compound; symmetry; case; theory; remark; result; experiment
Ba2SrRu3O9; No. 123; -; MACE-MPA-0 (machine-learned potential); without LO-TO splitting; top optical phonon 593 cm⁻¹; -
NaTiNi2F10; No. 43; -; PBE+U; -; net moment 0.21 μB per atom; -
HfZrN2; P-6m2; -3% uniaxial strain along [0001]; r²SCAN; -; "density of states within about 0.4 eV of the Fermi level 0.216 states/eV per atom; energy relative to the unstrained cell 18.65 meV/atom; uniaxial stress, positive in tension -16.84 GPa"; -
TiMo2Al; No. 225; -; LDA; -; "density of states within about 0.2 eV of the Fermi level 1.412 states/eV per atom; mean Fermi velocity 3.153 10⁵ m/s"; -
MgCd4ZnTe6; No. 8; +1% biaxial strain parallel to (001); GLLB-SC; -; hole mass (harmonic mean over directions) 0.247 m_e; -
ordered MoS0.5Se1.5; No. 164; -; GFN1-xTB (tight binding); doubtful: it relaxed to a cell whose proportions differ from the given one's by over 8%; volume 19.6 Å³ per atom; -
ScTaO4; No. 119; [100] axis strained uniaxially by -3%; GLLB-SC; -; calculated band gap 5.38 eV; -
ZrWSi; No. 189; -; r²SCAN; -; energy of formation -0.55 eV per atom; -
NaNbO2S; No. 123; -; PBEsol; -; energy of formation -1.98 eV per atom; -
Sr2FeBiO6; Fm-3m; -; LDA; "not the ground state; doubtful: it includes the strain energy of another functional's geometry"; energy of formation -2.32 eV per atom; -
ScInO3; No. 148; -; LDA; -; bulk modulus 191 GPa; -
CuAu-I ordered In0.5Ga0.5As; -; -0.75% biaxial strain parallel to (001); PET-MAD-S 1.6 (machine-learned potential); -; lowest optical phonon at the zone centre (negative if imaginary) 65.65 cm⁻¹; -
MoSSe; P-3m1; -; GFN1-xTB (tight binding); doubtful: it relaxed to a cell whose proportions differ from the given one's by over 8%; volume 19.1 Å³ per atom; -
SnSi2O6; No. 21; [010] axis strained uniaxially by -2.4%; PBEsol; -; "energy relative to the unstrained cell 1.493 meV/atom; uniaxial stress, positive in tension -1.057 GPa"; -
ordered ZnSe0.5Te0.5; No. 160; -; PBE; -; volume 26.8 Å³ per atom; -
AgAuCuIn; No. 156; -; PET-MAD-S 1.6 (machine-learned potential); -; volume 17.5 Å³ per atom; -
ReSSe; No. 160; -; optB88-vdW; -; energy of formation -0.27 eV per atom; -
CuScBr4; No. 12; -; MACE-MPA-0+D3(BJ) (machine-learned potential); without LO-TO splitting; top optical phonon 265 cm⁻¹; -
ordered In0.5Al0.5N; No. 156; +1% biaxial strain parallel to (0001); PBEsol; -; calculated band gap 1.01 eV; In0.5Al0.5N (alloy, wurtzite, P63mc): optical gap 2.56 eV (film, sputtered on sapphire, degenerate n-type 10^20-10^21 cm-3, Burstein-Moss shifted)
RuCoAl2; No. 123; -; PET-OMat-S (machine-learned potential); -; "elastic constant C44 120.9 GPa; Poisson's ratio (Hill average) 0.262; longitudinal speed of sound in a polycrystal 6.715 km/s; transverse speed of sound in a polycrystal 3.813 km/s; elastic Debye temperature 541.6 K"; -
ordered Cd0.5Zn2.5As2; No. 111; -; LDA; -; volume 20.4 Å³ per atom; -
TaWMo3P5; No. 156; -; PBEsol; -; density of states within about 0.2 eV of the Fermi level 0.394 states/eV per atom; -
MgTi2O5; No. 59; -; MACE-MPA-0 (machine-learned potential); -; energy relative to the Cmcm structure 138.7 meV/atom; -
InVSi2S2; P4mm; -; SevenNet-l3i5 (machine-learned potential); "doubtful: it relaxed to a cell whose proportions differ from the given one's by over 8%; without LO-TO splitting"; top optical phonon 307 cm⁻¹; -